Computed values

PBEsol+D3 predicts that KMg4Bi3 [R-3m] has a softest optical mode frequency at q = 0 (negative if unstable) of 39.20 1/cm. PET-OMAD-S (machine-learned potential) gives ordered InPSTe₂.₅Se₀.₅ [P1, triclinic] (uniaxially strained by +1% along [010]) a mean atomic volume of 30 Å3/atom. r²SCAN predicts that ordered MgSe₀.₅Te₀.₅ [R3m, rhombohedral] has a ΔE (vs. P3m1 phase) of 3.82 meV atom⁻¹. HSE gives Nb2CrZn [P4/mmm] (on the lattice of Nb2MoZn) (remark: without LO-TO splitting) a highest optical phonon frequency at Γ of 249 1/cm. PBEsol+DMFT gives MgVO₃ [Cmcm, orthorhombic] ((100) in-plane biaxial strain of -0.8%) a maximum dynamically screened moment of a d shell in the paramagnetic state of 1.008 μ_B and a highest instantaneous on-site magnetic moment of the d electrons of 1.585 μ_B. HSE gives Nb6Pt3CuNi2 [C2/m] (at 5 GPa) a mean atomic volume of 15 Å3/atom. MACE-MPA-0+D3(BJ) (machine-learned potential) predicts that In2BP3 [Imm2] (remark: without LO-TO splitting) has a highest optical phonon frequency at Γ of 563 1/cm. r²SCAN predicts that ordered In₀.₆Al₀.₄As [R3m, rhombohedral] has a theoretical bandgap of 0.7 eV. HSE gives Cd₆Te₅Se [Cm, monoclinic] a mean atomic volume of 34 Å3/atom. HSE06+D3(BJ) gives PbCdBr2I2 [C2/m] a mean atomic volume of 34 Å3/atom. r²SCAN gives Ti₃Pt [P6₃/mmc, hexagonal] (remark: without LO-TO splitting) a highest optical phonon frequency at Γ of 319 1/cm. MACE-MPA-0 (machine-learned potential) predicts that Ti3CrN4 [Pm-3m] has a θD from elastic constants of 741.1 K.